First-principles data

mitrofanovite Pt<sub>3</sub>Te<sub>4</sub> by rVV10 => density of states within about 0.4 eV of the Fermi level 0.383 states/eV per atom
orthorhombic BaRu<sub>2</sub>Ge<sub>2</sub> (No. 70), (010) slab, 13.1 Å film by HSE06 => work function 3.80 eV